DFT results

dissociative electron attachment to gas-phase SbH₂(NH₂) yielding SbH(NH₂)⁻ + H was studied in B2GP-PLYP-D3(BJ)//ωB97X-D3(BJ) (remark: not checked against measurements), where its thermochemical reaction threshold ΔE(0 K) equals 1.63 eV. SiF₃–OSi(OSiH₃)₃ + H₃O⁺(aq) (Si–O acid hydrolysis, SiO₂ cluster model) (with 3 extra explicit water molecules and 1 M etchant, via an associative route) was studied in ωB97M-V/C-PCM//B3LYP-D4 (remark: this method missed its lab check; probably too high, as the hydronium must stay beside the bond), where its Gibbs free energy of the fourth transition state (Si-O bond cleavage) relative to the separated reactants at 25 °C equals 83.6 kJ/mol and its relative Gibbs energy of the post-reaction complex (25 °C, separated reactants as zero) equals 67.7 kJ/mol. the reaction hfac* + CH3CH2OH* → Hhfac* + CH3CH2O* on Ru(0001) (Hhfac: hexafluoroacetylacetone (enol), hfac: hexafluoroacetylacetonate) was studied in optB88-vdW//rev-vdW-DF2 (remark: the same calculation in rev-vdW-DF2 missed its lab check; a lower minimum lies just before the saddle; no saddle was found on the path), where its barrier along the proposed path, relative to the separately adsorbed reactants equals 0.08 eV. Within r²SCAN-D4//ωB97X-D3(BJ), the gas-phase dissociative ionization e⁻ + Ta(tBu)Cl4 → Ta(tBu)Cl3⁺ (rearranged) + Cl + 2 e⁻ (remark: not checked against measurements) is found to have a thermochemical reaction threshold ΔE(0 K) of 10.13 eV.